First-principles data

| Compound | Space group | Theory | Bulk modulus calculated with the HSE06 hybrid functional [GPa] | Shear modulus (HSE06) [GPa] | Young's modulus calculated with HSE06 [GPa] |
|---|---|---|---|---|---|
| Te<sub>2</sub>O<sub>5</sub> (ditellurium pentoxide) | P2<sub>1</sub> | HSE06 | 54 | 46.3 | 108 |